Calculated properties

Co₆ZrSiGe₅ (space group P6mm), +3% (0001) biaxial strain
functional: PBEsol
strain normal to the (0001) plane: -1.525 %

ZrMoTe₄ (space group P6̄m2), +1.5% (0001) biaxial strain
functional: rev-vdW-DF2
strain normal to the (0001) plane: -0.956 %

NbSiC₂ (space group P3m1), -0.8% (0001) biaxial strain
functional: PBE
strain normal to the (0001) plane: 0.519 %

wurtzite aluminium phosphide (space group P6₃mc), +1% (0001) biaxial strain
functional: PBEsol
strain normal to the (0001) plane: -0.521 %

rhombohedral lithium nickelate, -1.6% (0001) biaxial strain
functional: PBEsol
strain normal to the (0001) plane: 1.160 %

MoSi₂C₃ (space group P3m1), +1.5% (0001) biaxial strain
functional: PBEsol
strain normal to the (0001) plane: -0.691 %

Li₂MgSnGe₂ (space group R3m), +1.6% (0001) biaxial strain
functional: PBE
strain normal to the (0001) plane: -0.721 %

Mn2ZrTiO6 (space group R3), -0.75% biaxial strain in the (0001) plane
functional: LDA
strain normal to the (0001) plane: 0.788 %

Mg7Ti (space group P-6m2), +0.75% biaxial strain in the (0001) plane
functional: PBE
strain normal to the (0001) plane: -0.295 %

MoSeTe (space group P6̄m2), -1% (0001) biaxial strain
functional: PBE+D3(BJ)
strain normal to the (0001) plane: 0.436 %

ScIn₄GaN₆ (space group P3m1), +1% (0001) biaxial strain
functional: LDA
strain normal to the (0001) plane: -0.960 %

2H-tin(IV) sulfide (space group P3̄m1), -1% (0001) biaxial strain
functional: PBE+D3(BJ)
strain normal to the (0001) plane: 0.893 %

Hf₃TiAl₂C₂ (space group P3̄m1), -0.75% (0001) biaxial strain
functional: r²SCAN
strain normal to the (0001) plane: 0.352 %

MoSTe (space group P3̄m1), -0.8% (0001) biaxial strain
functional: PBE+D3(BJ)
strain normal to the (0001) plane: 0.308 %

zinc metastannate (space group R32), -2% (0001) biaxial strain
functional: PBEsol
strain normal to the (0001) plane: 1.861 %

AlSc₄N₅ (space group R3̄m), +1% (0001) biaxial strain
functional: r²SCAN
strain normal to the (0001) plane: -0.385 %

Co₁₀NiCu (space group P3m1), +0.8% (0001) biaxial strain
functional: PBE
strain normal to the (0001) plane: -0.434 %

HfZrSe3Te (space group P3m1), -0.5% biaxial strain in the (0001) plane
functional: r²SCAN+D3(BJ)
strain normal to the (0001) plane: 0.214 %

BiNbSe₄ (space group P6̄m2), -2.4% (0001) biaxial strain
functional: PBE+D3(BJ)
remark: doubtful
strain normal to the (0001) plane: 1.781 %

RuCoNiSi₆ (space group P3m1), -1.5% (0001) biaxial strain
functional: LDA
remark: doubtful
strain normal to the (0001) plane: 2.052 %

LaNi₂Zn (space group P6₃/mmc), +1.2% (0001) biaxial strain
functional: PBEsol
strain normal to the (0001) plane: -1.196 %

WMo₃S₃Se₅ (space group P3m1), +2.4% (0001) biaxial strain
functional: PBE+D3(BJ)
strain normal to the (0001) plane: -0.875 %

Pb6S5Se (space group P-3m1), +1.2% biaxial strain in the (0001) plane
functional: PBE
strain normal to the (0001) plane: -1.201 %

Li₄AgF₅ (space group R3̄m), +1% (0001) biaxial strain
functional: PBE
strain normal to the (0001) plane: -0.485 %

Si₃Ge₂Sn (space group P3m1), +0.5% (0001) biaxial strain
functional: r²SCAN
strain normal to the (0001) plane: -0.191 %

GaAlN₂ (space group P3m1), -2.4% (0001) biaxial strain
functional: PBE
strain normal to the (0001) plane: 1.132 %

Y₂Sc₃In₂N₇ (space group R3m), -1% (0001) biaxial strain
functional: PBEsol
strain normal to the (0001) plane: 0.551 %

CuAlAsCl (space group R3m), -2.4% (0001) biaxial strain
functional: PBEsol
strain normal to the (0001) plane: 1.702 %

SnSi₇ (space group P3m1), -1% (0001) biaxial strain
functional: PBEsol
strain normal to the (0001) plane: 0.378 %

BaZrNi₁₀ (space group P6/mmm), -1% (0001) biaxial strain
functional: PBE
strain normal to the (0001) plane: 0.722 %

Sb8Se3Te (space group P3m1), -2.4% biaxial strain in the (0001) plane
functional: r²SCAN
strain normal to the (0001) plane: 3.777 %

Ti₃Co₃Ge₂Si (space group P6̄2m), +1% (0001) biaxial strain
functional: PBE
strain normal to the (0001) plane: -1.253 %